Calculated properties

La3AsS3 in P21/m by HSE06 → calculated minimum direct band gap 0.806 eV
HfSn2S4Se2 in #164 by HSEsol → calculated minimum direct band gap 1.941 eV, median optical excitation energy 5.712 eV
LiNbO3-type ZnTiO3 by HSE06 → calculated minimum direct band gap 4.651 eV; vs lab value: ZnTiO3 (R-3): band gap = 3.06 eV
BaBiSe2F in #129, under uniaxial strain of +1.5% in the [110] direction, other dimensions fixed by LDA → calculated minimum direct band gap 0.607 eV
ordered Ba0.25Sr0.75O2 in #69 by GW (G0W0 from r²SCAN) → calculated minimum direct band gap 5.033 eV
ScGaAl2N4 in #12 by HSE06 → calculated minimum direct band gap 3.411 eV, hole effective mass mh* harmonically averaged over directions 0.517 mₑ
C18H12Br4 in #2, pressurized to 2 GPa by DSH (remark: doubtful: the k-mesh, or the interpolation on it, may be too coarse) → calculated minimum direct band gap 2.229 eV
ZnInGaSe3Te in P1, -1.2% uniaxial strain along [100] by PBEsol+D3 → calculated minimum direct band gap 1.000 eV